Th2AsO2I (P4mm)
functional: DFT (PBEsol)
C33: 36.23 GPa
C44: 45.20 GPa
νH: 0.108
speed of sound (longitudinal, polycrystalline): 3.363 km s⁻¹
polycrystalline transverse sound velocity: 2.228 km s⁻¹
Debye temperature ΘD from the average sound velocity: 263.1 K

ScInSiS (P3m1)
functional: PBE+D3(BJ)
C33: 126.9 GPa
C44: 17.57 GPa
νH: 0.316
speed of sound (longitudinal, polycrystalline): 4.685 km s⁻¹
polycrystalline transverse sound velocity: 2.430 km s⁻¹
Debye temperature ΘD from the average sound velocity: 281.0 K

GaAlN2 (R3m)
functional: DFT (PBE)
C33: 395.6 GPa
C44: 94.73 GPa
νH: 0.247
calculated Vickers hardness (empirical relation): 16.73 GPa
speed of sound (longitudinal, polycrystalline): 8.453 km s⁻¹
polycrystalline transverse sound velocity: 4.896 km s⁻¹

Ba2AlNbO6 (P4/mmm)
functional: DFT (PBE)
C33: 207.6 GPa
C44: 115.8 GPa